Computed values

| Formula | Symmetry | Case | experiment | Theory | Result |
|---|---|---|---|---|---|
| YTaN2 | R-3m | - | - | DFT-r2SCAN | average volume per atom 12.2 Å³ per atom |
| K3TiS3 | C2/m | (22-1) surface | - | DFT-r2SCAN | E_surf 0.31 J/m^2 |
| Cd2ZnO3 | Cmc2_1 | - | - | DFT-HSE06 | calculated direct band gap 1.42 eV; volumetric mass density 6.38 g/cc; energy above the convex hull of competing phases 14 meV atom⁻¹ |
| Sr16Cu7CrO28 | P1 | - | - | r2SCAN+U | B0 102 GPa |
| VS3 | P-1 | without spin polarization | - | r2SCAN+rVV10 | calculated band-gap energy 0.25 eV |
| Ti5CuSn3 | P6_3/mcm | - | - | r2SCAN+rVV10 | average volume per atom 17.7 Å³ per atom |
| LiCu2O2 | Pnma | - | - | DFT-r2SCAN | shear modulus 48 GPa; elastic modulus (E) 124 GPa |
| Ba2Cd6In | P-3m1 | - | - | r2SCAN+rVV10 | E_form -0.33 eV/atom |
| CuSn2Sb3 | Cc | - | - | r2SCAN+rVV10 | net magnetization 0.00 μ_B/atom |
| sphalerite-type cadmium selenide | - | - | density 5.66 g/cm³ (zinc blende); CdSe (P63mc): cohesive energy 484 kJ/mol, or 2.51 eV per atom (heats of formation) | r2SCAN+rVV10 | volumetric mass density 5.60 g/cc; energy above the convex hull of competing phases -376 meV atom⁻¹; cohesive energy per atom 2.74 eV/atom |
| NiSb2O4 | P4_2/mbc | (210) surface | - | r2SCAN+U+rVV10 | E_surf 0.71 J/m^2 |
| A15 Mo3Sn | Pm-3n | - | - | r2SCAN+rVV10 | E_form 0.03 eV/atom |
| LaAs5 | P2_1/m | - | - | DFT-HSE06 | calculated band-gap energy 0.46 eV |
| Y(SeH)2Br | P21/m | - | - | DFT-r2SCAN | shear modulus 8 GPa; elastic modulus (E) 22 GPa |
| MgPt2Ge | Cmcm | - | - | DFT-r2SCAN | volumetric mass density 12.56 g/cc; cohesive energy per atom 4.90 eV/atom; electronic DOS g(EF) 0.23 per eV per atom |
| ordered Ni3Ge0.5Si0.5 | P4/mmm | (111) surface, without spin polarization | - | DFT-r2SCAN | E_vac − EF 4.72 eV |